- ordered Rb0.5K0.5TlAg2Te2 (C2/m): HISS mean electron effective mass 0.13 m_e
- Po3Se2S4 (P1): r2SCAN+D3(BJ) (remark: doubtful) mean electron effective mass 0.30 m_e
- RbAuSe2O8 (P-1): DFT-PBEsol (remark: doubtful) mean electron effective mass 3.24 m_e
- ZrTiN2O (C2/m): DFT (LDA) (remark: doubtful) mean electron effective mass 0.89 m_e
- ordered In0.5Ga0.5Se0.75Te0.25 (Cm): DFT (LDA) (remark: doubtful: the gap is so narrow that the bands may be inverted) mean electron effective mass 0.05 m_e
- Cs2VMnF6 (Fm-3m): DFT (LDA) (remark: doubtful) mean electron effective mass 1.74 m_e
- Sr2PdSe (strontium palladium selenide) (R-3m): DFT-PBEsol mean electron effective mass 0.16 m_e
- ordered FrTlI1.5Br0.5 (Pm): DFT-PBEsol mean electron effective mass 0.40 m_e
- RhSc3S6 (rhodium scandium sulfide) (R-3): vdW-DF2 mean electron effective mass 0.96 m_e
- Gd3MoO6 (gadolinium molybdenum oxide) (R-3): DFT-PBEsol (remark: doubtful) mean electron effective mass 1.30 m_e
- BeZn3S4 (beryllium zinc sulfide) (P-43m): r2SCAN+D3(BJ)-ATM mean electron effective mass 0.26 m_e
- Te2P2Se (R-3m): SCAN (remark: doubtful: the gap is so narrow that the bands may be inverted) mean electron effective mass 0.07 m_e
- ScAgS2 (scandium silver sulfide) (P3m1): HLE17 mean electron effective mass 1.26 m_e
- ZnSiN2 (R-3m), +0.8% strain applied along the [0001] axis: PBEsol+D3(BJ) mean electron effective mass 0.45 m_e
- InSiTe3 (R-3): HSE06+D3(BJ) (remark: doubtful) mean electron effective mass 0.36 m_e
- BaSn2S3 (barium tin sulfide) (P-3m1): TM mean electron effective mass 0.24 m_e
- ordered KIn0.5Ga0.5S2 (I-4): DFT (r2SCAN) mean electron effective mass 0.37 m_e
- Hf2TiS3Se3 (R3): DFT (r2SCAN) mean electron effective mass 0.66 m_e
- Pb3GeSn2S2Se4 (Amm2): DFT (r2SCAN) (remark: doubtful: the gap is so narrow that the bands may be inverted) mean electron effective mass 0.68 m_e
- SrGeS2 (R-3m): DFT-PBEsol mean electron effective mass 0.27 m_e
- GaAl2SbP2 (Cm): DFT (r2SCAN) (remark: doubtful) mean electron effective mass 0.36 m_e
- ordered Ra2SrSe2.5S0.5 (C2/m): DFT-PBEsol (remark: doubtful) mean electron effective mass 0.41 m_e
- TiSi2C3 (P3m1): DFT (r2SCAN) (remark: doubtful) mean electron effective mass 0.79 m_e
- RbLiO (rubidium lithium oxide) (F-43m): MVS mean electron effective mass 0.46 m_e
- CsNaS (cesium sodium sulfide) (P-6m2): DFT-PBEsol mean electron effective mass 0.29 m_e
- GaAl4P2As3 (R3m): hybrid DFT (HSE06) mean electron effective mass 0.33 m_e
- K2TlCl3 (potassium thallium chloride) (Immm): DFT-PBEsol mean electron effective mass 0.58 m_e
- CdSn2O5 (cadmium tin oxide) (Cmcm): DFT (LDA) mean electron effective mass 0.17 m_e
- SrAlGaSe4 (Ama2): DFT (r2SCAN) mean electron effective mass 0.44 m_e
- ordered BeCdSe0.5Te1.5 (Amm2): DFT (r2SCAN) mean electron effective mass 0.18 m_e
- YSbO3 (R3m): DFT (r2SCAN) mean electron effective mass 0.68 m_e
- ZnIn3AsTe4 (P1): PBEsol+D3 mean electron effective mass 0.06 m_e